Computed values

r2SCAN meta-GGA predicts that MgTe in F-43m (-1.5% uniaxial strain along [111]) has an onset of strong absorption (10 per μm) of 4.080 eV, a reflectance at 589 nm of 17.46 %, a refractive index at 589 nm of 2.436, an extinction coefficient at 589 nm of 0.000, a refractive index at 193 nm of 2.249 and an extinction coefficient at 193 nm of 2.122.
PET-OMat-S (machine-learned potential) predicts that Ti₅V₂ in R-3m, No. 166 (remark: without LO-TO splitting) has a highest zone-center phonon frequency of 253 cm⁻¹.
r2SCAN meta-GGA predicts that CaCu₄SbAs in Cmmm, No. 65 has a volume of 16.8 Å³ per atom.
DFT (PBEsol) gives β-lithium nitride ([11-20], [1-100] shear strain component = +4.5%) a mean electron effective mass of 0.33 electron masses.
r2SCAN meta-GGA predicts that HgMg₄Se₂Te₃ in R3m, No. 160 (-0.8% axial strain in the [11-20] direction) has a hole mass (harmonic mean over directions) of 0.296 m_e, an energy relative to the unstrained cell of 0.269 meV/atom and a uniaxial stress, positive in tension of -0.343 GPa.
DFT (PBEsol) predicts that NbFe₃Te₄ in P-43m, No. 215 (remark: doubtful) has a density of states within about 0.2 eV of the Fermi level of 1.061 states/eV per atom.
HSE06 hybrid DFT gives Ta₇Ni in Im-3m, No. 229 (ε_biax = +2.25% in the (110) plane) a theoretical band gap of 0.00 eV.
HSE06 hybrid DFT predicts that BaLaTe₂F in P4/nmm, No. 129 has a formation energy of -2.49 eV per atom.
DFT (PBEsol) gives Ag3SnF7 in R3m a volume of 13.7 Å³ per atom.
DFT (PBEsol) gives Mg₃Y₃Au₂Cu in P-62m, No. 189 a volume of 21.6 Å³ per atom.
rVV10+SOC gives PtV₂SnS₈ in P2/m, No. 10 a density of states within about 0.4 eV of the Fermi level of 0.539 states/eV per atom, a largest spin moment on one atom of 1.153 μB and a largest orbital moment on one atom, in size of 0.037 μB.
HSE06 hybrid DFT gives La₂PdHgSb₂O₂ in P-4m2, No. 115 a theoretical band gap of 0.00 eV.
GLLB-SC predicts that SiH₃Br (bromosilane) in Cmc2₁, No. 36 has a mean electron effective mass of 0.78 electron masses.
r2SCAN meta-GGA gives W3MoO12 in Pmmm a formation energy of -2.21 eV per atom.
r2SCAN meta-GGA gives Ba₃SrFe₂Se₉ in P3m1, No. 156 (remark: not the ground state) a volume of 29.6 Å³ per atom.
r2SCAN meta-GGA gives NaKIn₂O₂ in Cm, No. 8 a volume of 20.9 Å³ per atom.